Computed values

r2SCAN meta-GGA gives rhombohedral Be2Rb3F8 [R-3m, #166] a Drude plasma energy ħΩ_p of 0.44 eV, a Fermi-surface rms average of vF of 0.31 ×10⁵ m/s, a resistivity–mean free path product (ρλ) of 85.3 ×10⁻¹⁶ Ω m², a lowest Drude plasma frequency of 0.34 eV, a Drude plasma energy (maximum over directions) of 0.60 eV and a ρ0λ along the best axis of 54.0 ×10⁻¹⁶ Ω m².